Computed values

hexagonal Mo2TaCN2 [#187], (11-20)-oriented surface, film thickness 7.2 Å by r2SCAN+SOC → workfunction 4.53 eV
Zn2TiMg, (110) film, thickness: approx. 9 Å by r²SCAN → workfunction 4.43 eV
tetragonal Zn8Cu [#139], (1 0 0)-oriented surface, film thickness 8.0 Å by HSE06 → workfunction 4.12 eV
rhombohedral ZrScPSe [#160], (11-20)-oriented surface, film thickness 9.2 Å by PBEsol → workfunction 3.54 eV
orthorhombic Au2CoLa5 [#55], (1 0 0)-oriented surface, film thickness 4.5 Å by HSE06 → workfunction 2.64 eV
Ti4W [P21/m], (010) surface, 9.1 Å film by HSE06 → workfunction 4.51 eV
Ta3CSe3, neutral Se antisite on the C site in a sheet, supercell size: 28 atoms by PBEsol → workfunction 4.87 eV
RhPt2Ni2Al5 [P4/mmm], (110) surface, 4.2 Å film by r2SCAN+rVV10 → workfunction 4.95 eV
monoclinic NiPd2VGe2 [#11], (1 0 0)-oriented surface, film thickness 12.4 Å by HSEsol → workfunction 4.75 eV
TaMoS4 [Pmma], sheet, 1 layer by vdW-DF3-opt2 → workfunction 6.19 eV
TaNbWMo [P4mm], (110) surface, 11.3 Å film by r²SCAN → workfunction 4.64 eV
IrLa2, (10-10) film, approx. thickness 11 Å, Lu instead of the outermost La by LDA → workfunction 3.33 eV
rhombohedral Al4RhYGe2 [#166], (11-20)-oriented surface, film thickness 8.2 Å by PBEsol → workfunction 4.08 eV
rhombohedral ZrSc2N2 [#166], (11-20)-oriented surface, film thickness 8.0 Å by PBEsol → workfunction 3.05 eV
monoclinic CuTi4Si4 [#12], (0 1 0)-oriented surface, film thickness 7.2 Å by SG4 → workfunction 4.09 eV
orthorhombic CuNiRu [#44], (0 1 0)-oriented surface, film thickness 9.0 Å by PBEsol → workfunction 5.11 eV
tetragonal TiAl (titanium aluminide) [#141], (0 0 1)-oriented surface, film thickness 8.7 Å by PBEsol → workfunction 4.20 eV
tetragonal AgCaSr [#107], (1 1 0)-oriented surface, film thickness 10.7 Å by SCAN → workfunction 2.71 eV
orthorhombic In3Mg4 [#71], (1 1 0)-oriented surface, film thickness 7.8 Å by PBEsol → workfunction 3.91 eV
La2Ni2Ga [Cmmm], (100) surface, 5.9 Å film by PBEsol → workfunction 3.34 eV
double perovskite ReInSr2O6, (0 1 0)-oriented surface, film thickness 11.5 Å by PBEsol → workfunction 3.89 eV
orthorhombic MgCaBa3 [#63], (0 0 1)-oriented surface, film thickness 9.3 Å by HSE06 → workfunction 2.48 eV
TiV6Mo5, (010) film, about 13 Å thick ({110} on the underlying cubic axes), with W for the outermost V by HSE06 → workfunction 5.00 eV
rhombohedral CdCN2 (cadmium cyanamide) [#166], (10-10)-oriented surface, film thickness 4.1 Å by PBEsol → workfunction 5.28 eV